Calculated properties

cubic SrTiO<sub>3</sub>, indium replacing titanium (InTi) by hybrid DFT (HSE06) (remark: not checked against measurements) -> maximum stable charge state, q<sub>max</sub> 1 e, lowest stable charge state -1 e
the reaction SiH2I2* → SiHI2* + H* on Si-terminated tetragonal WSi2(112) precovered with 6.4 CH per nm², 1.24 nm² cell by rev-vdW-DF2 (remark: this method missed its lab check on clean surfaces' barriers; the surface itself rearranges; the layer rearranges into a higher form than its reference, and a lower one may exist; any barrier to entering the layer is left out; the saddle is mainly another motion than the bond's breaking) -> transition-state energy relative to the gas-phase reactant 0.04 eV
an extra O atom in amorphous Ni60Nb40, mean over cells by DFT (r2SCAN) (remark: not checked against measurements; an unconverged hop may be higher; a learned potential made the glass) -> zero-point correction to the activation energy of permeation (from triplet O2 gas) 0.01 eV
a Si vacancy near the interface of Si3N4 on Si(111), 3.7 Å into the Si from interface 1, at a site bonded to 4 Si by hybrid DFT (HSE06) (remark: one site in one model; one charge is only metastable; the defect moves or rebonds away from this site; this method missed its lab check) -> vertical transition level relative to the Si valence band maximum, q = -1 → -2 1.54 eV, energy gained by relaxing the defect in charge state -2 from the geometry of charge state -1 0.11 eV, vertical transition level relative to the Si valence band maximum, q = -2 → -1 1.29 eV, energy gained by relaxing the defect in charge state -1 from the geometry of charge state -2 0.15 eV, ΔQ (-1/-2) 1.6 amu^½ Å
alpha-As2Te3 (C2/m), Ti on As's site, on the 4i site with 6 Te neighbours at a mean 2.87 Å by r2SCAN+rVV10 with HSE06 band edges (remark: a further charge may be stable; this method missed its lab check) -> maximum stable charge state, q<sub>max</sub> 1 e, lowest stable charge state 0.00 e
In_2 on clean W-terminated WC(0001), adsorbed without reacting with the surface by RPBE (remark: the same calculation in r2SCAN+rVV10 missed its lab check) -> energy of the heaped or upright form relative to the flat-lying form 1.18 eV
SiO<sub>2</sub> film on (11-20)-oriented 4H-SiC, C atom (bonded to 1 O at 1.56 Å and 3 Si at 1.85 to 1.96 Å; 3.0 Å from the defect's centre; 0.7 Å into the 4H-SiC from the interface) at a C vacancy (charge +2; 2.2 Å into the 4H-SiC from the interface) in a stack by HSE06 ΔSCF (remark: atoms' shifts narrowly missed their lab check; one small model of the interface; atoms move off their sites) -> ΔBE(C 1s) vs. the interior average of defect-free 4H-SiC 3.33 eV
reaction Co(acac)2* → Co(CH3C(O)CHC(CH2)O)(acac)* + H* on Al/Co-terminated CoAl(110), acac: acetylacetonate by harmonic transition-state theory on optB88-vdW//rev-vdW-DF2 (remark: the same calculation in rev-vdW-DF2 missed its lab check on barriers; the program warned about an electronic state) -> log10 k<sub>fwd</sub> (s⁻¹) at 200 °C 8.4, log10 k<sub>fwd</sub> (s⁻¹) at 300 °C 9.2, log10 k<sub>fwd</sub> (s⁻¹) at 400 °C 9.8
Ge(111):H (1 H per top Ge), etch step (*Ge)GeF3 + HF(g) + HF(g) → *GeH + GeF4(g) + HF(g) (HF breaking the last Ge-Ge back bond, with a second HF as the proton's relay; once the site has reacted with 2 HF), 1.25 nm² supercell by rev-vdW-DF2//r2SCAN+rVV10 (remark: not checked against measurements; a better way to the gas may need less; may include the relief of strain in an etched pit; other bonds change too; the product probably lies well above its usual form) -> energy required to desorb both gaseous products 0.43 eV
SiH<sub>3</sub>N(CH<sub>3</sub>)<sub>2</sub>* → SiH<sub>2</sub>N(CH<sub>3</sub>)<sub>2</sub>* + H* step on Si-terminated CoSi<sub>2</sub>(111) at a N(CH<sub>3</sub>)<sub>2</sub> precoverage of 3.6 nm⁻², 1.12 nm² surface supercell by rev-vdW-DF2 (remark: this method missed its lab check on clean surfaces' barriers) -> E<sub>a</sub> from the adsorbed reactant 0.71 eV, transition-state energy relative to the gas-phase reactant 0.27 eV
amorphous In-Zn oxide (In:Zn = 2:1), O atom (bonded to 4 In; 3.25 Å from the defect) at interstitial H (charge -1; as H on metal; nearest metals In at 1.8 Å, In at 2.0 Å, Zn at 2.9 Å, Zn at 3.1 Å and In at 3.4 Å) by HSE06 on r2SCAN geometries (remark: such values missed their lab check; a learned potential made the glass; usually not the lowest form at this charge; the sign means little, as η is near 1) -> ¹⁷O QCC (C_Q) -2.38 MHz
α-cristobalite SiO<sub>2</sub>(101) with a single-silanol density of 4.9 nm⁻², band of the O-H stretch of weakly hydrogen-bonded OH bonded to Si (the higher in wavenumber of 2 such; 2 modes per cell) at the reacting site before the step O-H* + SiMe3(OEt) → O-SiMe2(OEt)* + CH4, 1.6 nm² supercell by r2SCAN+rVV10 (remark: such values missed their lab check in r2SCAN+rVV10; rough for a hydrogen-bonded group) -> anharmonic frequency (Morse estimate) 3582 1/cm
homogeneous gas reaction in which NiCl<sub>2</sub> and SiH<sub>2</sub>I<sub>2</sub> swap ligands to yield NiClI and SiH<sub>2</sub>ClI by ωB97M-V//ωB97X-D3(BJ) -> ratio of the Eckart tunneling-corrected to the uncorrected rate constant for the highest TS at 100 °C 1, ratio of the Eckart tunneling-corrected to the uncorrected rate constant for the highest TS at 200 °C 1, ratio of the Eckart tunneling-corrected to the uncorrected rate constant for the highest TS at 300 °C 1, ratio of the Eckart tunneling-corrected to the uncorrected rate constant for the highest TS at 400 °C 1
Zn interstitial in a-Y<sub>2</sub>O<sub>3</sub>, in the 0 charge state, mean over the most stable site of each cell by DFT (r2SCAN) (remark: not checked against measurements; a learned potential made the glass; the glass settled further in some cells) -> incorporation energy with respect to bulk Zn 0.68 eV, formation energy with μ_Zn set to the energy of an isolated Zn atom -0.79 eV
splitting of surface-bound MoF<sub>3</sub> into surface-bound MoF<sub>2</sub> and one fluorine adatom on the molybdenum/silicon-terminated (110) face of tetragonal MoSi<sub>2</sub> by optB88-vdW//rev-vdW-DF2 (remark: the same calculation in rev-vdW-DF2 missed its lab check) -> E<sub>a</sub> from the adsorbed reactant 0.72 eV
the reaction CH3OH* → CH2OH* + H* on Mo(321) precovered with 6.3 I per nm², 1.11 nm² cell by RPBE//rev-vdW-DF2 (remark: the layer rearranges into a higher form than its reference, and a lower one may exist) -> E<sub>a</sub> from the adsorbed reactant 1.27 eV, reverse activation barrier from the separately adsorbed products 0.98 eV, transition-state energy relative to the gas-phase reactant 1.27 eV, change in apparent activation energy relative to the clean surface, both measured from the gas phase 0.89 eV